Simulation summary

We ran r2SCAN meta-GGA on ordered In0.5Ga1.5Al2NP3 (No. 8) and found that its average distance between each In atom and its closest neighbour is 2.164 Å and its average distance between each Ga atom and its closest neighbour is 2.125 Å.

We ran HSE06 hybrid DFT on Ga substituting for In in CaInO2Cl (C2/m) (1 in 6) and found that its theoretical largest spacing between adjacent energy levels near the Fermi level is 4.442 eV and its theoretical highest occupied to lowest unoccupied eigenvalue gap is 4.442 eV.

We ran r2SCAN meta-GGA on the (11-20) surface of Ca4MgTe5 (R-3m) (4.4 Å film) and found that its EA is 2.3 eV.

We ran PET-OMAD-S (machine-learned potential) on Re substituting for Ir in Nb3Ir (Pm-3n) (1 in 8) and found that its ΔE_sub is 1.0 eV.

When a Ga2Cu2ScCa(11-20) slab (No. 164) (8.6 Å thin film) is calculated with DFT (PBEsol), the γ_surf is 1.5 J/m^2.

We ran rev-vdW-DF2 on CoRu5Nb2Ta2 (No. 8) and found that its D(E) averaged from about 0.4 eV below to about 0.4 eV above EF is 0.648 states/eV per atom.

We ran DFT (PBEsol) on an AlHfC2(110) slab (No. 123) (13.5 Å thin film) and found that its D(E) averaged from about 0.2 eV below to about 0.2 eV above EF is 0.595 states/eV per atom.

When a v_V^{×} center (site 2 of 2) in ordered Ta1.5Nb0.5VC3 (No. 99) (48-atom simulation cell) is calculated with r2SCAN+SOC, the D(E) averaged from about 0.4 eV below to about 0.4 eV above EF is 0.362 states/eV per atom.

We ran HSE06 hybrid DFT on a Ni2YbSi2(100) slab (No. 139) (3.9 Å thin film) (remark: doubtful) and found that its D(E) averaged from about 0.2 eV below to about 0.2 eV above EF is 0.619 states/eV per atom.

When an AgPd5(010) slab (No. 65) (17.6 Å thin film) is calculated with vdW-DF3-opt2 (remark: doubtful), the D(E) averaged from about 0.2 eV below to about 0.2 eV above EF is 1.507 states/eV per atom.

When an ordered SrAuP0.5As0.5(11-20) slab (No. 187) (11.0 Å thin film) is calculated with DFT (PBEsol), the EA is 3.7 eV.

When ZrSiP2 (P1) is calculated with DFT (PBEsol), the D(E) averaged from about 0.4 eV below to about 0.4 eV above EF is 0.080 states/eV per atom.

When Mg2NbAs3 (Cmc21) is calculated with r2SCAN meta-GGA, the cell volume per atom is 24 Å³ per atom.

We ran r2SCAN meta-GGA on a Sr_La center (next to 8 Ge and 4 Pt) in PtLa2Ge3 (No. 25) (sublattice concentration 1/8) and found that its D(E) averaged from about 0.4 eV below to about 0.4 eV above EF is 0.393 states/eV per atom.

When a (100) slab of potassium manganese fluoride (thickness ~9 Å, Br replacing the outermost F atoms) is calculated with DFT-LDA, the largest local magnetic moment (spin contribution) is 4.576 μ_B.

We ran MGGAC on a (100) slab of CuRuCaSi2 (thickness ~8 Å, La replacing the outermost Ca atoms) (remark: doubtful) and found that its D(E) averaged from about 0.2 eV below to about 0.2 eV above EF is 0.439 states/eV per atom.

We ran r2SCAN0 on MgHgPb2P4 (I-4) and found that its theoretical band gap Eg is 1.1 eV.

We ran DFT-LDA on Ru2ScLaO6 (No. 146) and found that its D(E) averaged from about 0.4 eV below to about 0.4 eV above EF is 0.612 states/eV per atom, its spin polarization P close to the Fermi level is -28.72 % and its largest local magnetic moment (spin contribution) is 0.828 μ_B.

We ran PBEsol+DMFT on a Sn2Al3RhY3(10-10) slab (No. 189) (6.2 Å thin film) and found that its largest screened d-shell local moment in the paramagnetic phase is 0.005 μ_B, its instantaneous d-shell moment (maximum over sites) is 1.179 μ_B and its ratio of the quasiparticle effective mass to the band mass is 1.010.

When a NiAuSb(110) slab (No. 216) (6.4 Å thin film) is calculated with DFT-LDA (remark: doubtful), the D(E) averaged from about 0.2 eV below to about 0.2 eV above EF is 0.591 states/eV per atom.

When a V_Tl^{×} center (5-fold site) in ZrTl4Te4 (No. 12) (relative to the pure elements, supercell of 27 atoms) is calculated with HSE06 hybrid DFT (remark: doubtful: it includes the strain energy of another functional's geometry), the E_form is 1.2 eV.

We ran mBEEF on Al3AgNiCo (No. 139) and found that its enthalpy of formation is -0.5 eV per atom.

We ran HSE03 on a WV9(100) slab (No. 11) (14.0 Å thin film) (remark: doubtful: it includes the strain energy of another functional's geometry) and found that its γ_surf is 3.0 J/m^2.

When a PtBaTeO6(11-20) slab (No. 149) (10.5 Å thin film) is calculated with DFT-LDA (remark: doubtful: it includes the strain energy of another functional's geometry), the γ_surf is 1.5 J/m^2.